Computed values

compound & case & functional & remark & result \\
\hline
splitting of surface-bound CH3CH2CH2C into surface-bound CH3CH2CHC and one hydrogen adatom on the silicon/titanium-terminated (131) face of C54 TiSi2 (a-axis shortest, c-axis longest) & - & harmonic transition-state theory on RPBE//rev-vdW-DF2 & - & log10(k1/s⁻¹), forward step, T = 200 °C 9.2; log10(k1/s⁻¹), forward step, T = 300 °C 10.0; log10(k1/s⁻¹), forward step, T = 400 °C 10.6; log10 of the reverse rate constant in s⁻¹ at 300 °C, per site at unit coverages 10.6 \\
ferroelectric orthorhombic HfO2 & fluorine–lanthanum complex (F_O–La_Hf), charge +1, spin 1/2, on the O site with 3 Hf at a mean 2.10 Å, about C1 symmetry, nucleus: La with 7 O at 2.29 to 2.97 Å and 1 F at 2.46 Å, part of the defect, 2.31 Å from the atom with the most spin & r2SCAN on HSE06 geometries & a lower, rearranged state exists; the electron may be partly the host's own & Voronoi spin population of the atom 0.034 electrons \\